The neutral V(Ni) defect in rhombohedral Mg2Ni3As [R-3m, rhombohedral] (pure-element reservoirs, 24-atom supercell) was studied in DFT-PBEsol, where its ΔEf equals 1.20 eV.

A neutral Hf vacancy in Hf3ZrN [Pm-3m] (35-atom cell, from the pure elements) was studied in DFT (r2SCAN), where its ΔEf equals 3.78 eV.

Within DFT-PBEsol, the neutral H(i) defect in trigonal Zr6AuBi2 [P31m, trigonal] (pure-element reservoirs, 27-atom supercell) is found to have a ΔEf of -0.71 eV.

The neutral V(Sb) defect (site 3 of 3) in a sheet of Sb6STe8 (pure-element reservoirs, 30-atom supercell) was studied in DFT (LDA) (remark: doubtful: it includes the strain energy of another functional's geometry), where its ΔEf equals 2.51 eV.

Within optB86b-vdW, the neutral Ta(i) defect in trigonal Ta2W2Mo3P7 [P3m1, trigonal] (pure-element reservoirs, 56-atom supercell) (remark: doubtful: it includes the strain energy of another functional's geometry) is found to have a ΔEf of 6.88 eV.

The neutral Co(i) defect in monoclinic CoTeBr [C2/m, monoclinic] (pure-element reservoirs, 36-atom supercell) was studied in rVV10 (remark: doubtful), where its ΔEf equals 1.48 eV.

A neutral As-on-Sb antisite (next to 3 Al and 1 In) in In2Al2AsSb3 [P1] (32-atom cell, from the pure elements) was studied in PET-OMat-S (machine-learned potential), where its ΔEf equals -0.43 eV.

The neutral V(Al) defect in tetragonal ZrRhAl2 [P4/mmm, tetragonal] (pure-element reservoirs, 32-atom supercell) was studied in DFT (r2SCAN), where its ΔEf equals 2.95 eV.